DFT results

crystal & system & theory & remark & result \\
\hline
monoclinic HfO2 & copper at the hafnium position (CuHf), total magnetic moment 2 μB for q = -1 and 1 μB for q = -2, metastable configuration at q = -1 & HISS & the host also self-traps holes; such barriers missed their lab check, and real ones can be far lower & Marcus hole-capture barrier, q = -2 0.02 eV \\
Si & substitutional scandium impurity (ScSi), total magnetic moment 0 μB for q = +1 and 1 μB for q = 0, metastable configuration at q = +1 & HISS & other motions may carry the capture; from an extrapolated curve; such barriers missed their lab check, and real ones can be far lower & nonradiative electron capture barrier in the Marcus approximation, charge state +1 before capture 1.38 eV \\